ordered Hg0.6Zn0.4Te(100) slab (C2), 20.0 Å film by r²SCAN → computed smallest direct gap 0.969 eV